Crystal & Symmetry & Case & Method & Remark & Result \\
\hline
CsPOBrCl3 & P1 & - & TPSS & doubtful & hole effective mass m_h* harmonically averaged over directions 5.318 m_0 \\
CoPdAgIn & Pmmm & - & HSE06 & - & volume 16.5 Å³ per atom \\
magnesium germanium arsenide (MgGeAs2) & Pna21 & - & PET-MAD-S 1.6 (machine-learned potential) & without LO-TO splitting & highest optical phonon frequency at Γ 296 cm⁻¹ \\
yttrium fluorosulfide (YSF) & P-6m2 & - & PBEsol & - & enthalpy of formation -3.04 eV per atom \\
SrCdIn & Imm2 & - & vdW-DF-cx & - & near-Fermi-level density of states (DOS, window half-width ≈ 0.4 eV) 0.433 states/eV per atom \\
GaAlPAs & R3m & - & PET-OMAD-S (machine-learned potential) & - & κ_l,avg (300 K) 39.11 W/(m·K); lattice thermal conductivity perpendicular to the c axis at 300 K 40.68 W/(m·K); lattice thermal conductivity parallel to c (300 K) 35.97 W/(m·K); average κ_L at 300 K (isotopically pure) 39.92 W/(m·K) \\
SrZnOTe & P63mc & biaxially strained by +0.75% in the (10-10) plane & r2SCAN & - & lowest zone-center optical phonon frequency (negative if imaginary) 40.00 cm⁻¹; one-third of the trace of the high-frequency dielectric tensor 5.436; long-wavelength index of refraction (isotropic average) 2.331 \\
HgPb2Sn2Te5 & Imm2 & - & LDA & - & near-Fermi-level density of states (DOS, window half-width ≈ 0.2 eV) 0.275 states/eV per atom \\